Calculated properties

[hybrid DFT (HSE06)] In3PAsSb (Imm2), (100) surface, 6.5 Å film: calculated band gap = 0.58 eV
[DFT (r2SCAN)] GeC5Si2(010) slab (Cm), 7.5 Å thick: calculated band gap = 0.00 eV